First-principles data

bare Pt(111), surface Pt atom (bonded to 9 Pt, and to W of the adsorbate; 0.1 Å above the adsorbate-free surface's top heavy atom; one of 3 alike) beside the adsorbed product of the step WCl5 → WCl4* + Cl*, coverage 0.94 per nm² | RPBE ΔSCF on r2SCAN+rVV10 geometries (remark: its lab check passed, but had no case like this; the program warned about the relaxation's electronic state; the product may have lower forms) | Pt 4f7/2 BE (vs. EF, one-point calibration to experiment): 71.28 eV | Pt 4f7/2 BE shift from the substrate signal: 0.21 eV